Task: estimate the r2SCAN meta-GGA result for VAlB4 (Immm).
Answer: largest atom-resolved magnetic moment 0.86 μB, saturation magnetization 0.00 T, Fermi-level spin polarization magnitude 0.0 % and energy advantage of parallel spin alignment over the best alternative arrangement -39 meV per magnetic atom

Q: What does r²SCAN+rVV10 give for Bi2CrS4Cl (C2/m)?
A: The magnetization M is 0.00 Bohr magnetons per atom.

Task: estimate the HSE06+D3 result for ZrSnSe3 (R3m).
Answer: volume per atom 24.8 Å3/atom

Task: estimate the phonons at Γ and the response to a field (r²SCAN+rVV10) result for LiSrN (P4_2/mmc) (temperature: 300, bands: hse06, carriers: holes, doping: 19).
Answer: static dielectric constant εs (AMSET input) 12.3 and effective phonon energy for polar optical scattering 53 meV

Task: estimate the r²SCAN+rVV10 result for RbNaBr2 (Fd-3m).
Answer: volume per atom 32.3 Å3/atom

Task: estimate the linear response in PBEsol, with spin-orbit coupling result for Li3MgPb4 (Im-3m).
Answer: electron-phonon coupling constant λ including spin-orbit coupling 1.07

Q: What does r2SCAN meta-GGA give for PbBr2O4 (Fddd)?
A: The magnetization M is 0.00 Bohr magnetons per atom.

Task: estimate the r²SCAN+rVV10 result for Zr3Te2 (I4/mmm).
Answer: volume per atom 25.6 Å3/atom

Task: estimate the HSE06 hybrid DFT result for cesium bromodichloride (Pnma).
Answer: calculated minimum direct band gap 3.94 eV

Q: What does r²SCAN+rVV10 give for CsBeInF4 (Pnma)?
A: The calculated energy band gap is 4.43 eV.

Task: estimate the HSE06 hybrid DFT result for Na2Ge3P3 (C2/m).
Answer: calculated energy band gap 1.71 eV

Q: What does Boltzmann equation in PET-MAD, on a structure that the potential relaxed and DFT didn't give for Ba2CdP2 (Cmc21) (temperature: 300)?
A: The directionally averaged lattice contribution to the thermal conductivity at room temperature (MLFF + BTE) is 1.76 W m-1 K-1, the largest principal value of the lattice thermal conductivity tensor at room temperature (machine learning interatomic potential, phonon BTE) is 2.51 W m-1 K-1, the lattice contribution to the thermal conductivity at room temperature, minimized over direction (Boltzmann equation, ML interatomic potential) is 1.12 W m-1 K-1, the κL anisotropy (max/min) at room temperature from the phonon BTE with an ML potential is 2.24, the mean lattice contribution to the thermal conductivity at room temperature with all elements monoisotopic (Boltzmann equation, machine-learnt potential) is 1.77 W m-1 K-1 and the phonon ⟨Γ/ω⟩ at room temperature (MLIP, BTE) is 2.0 %.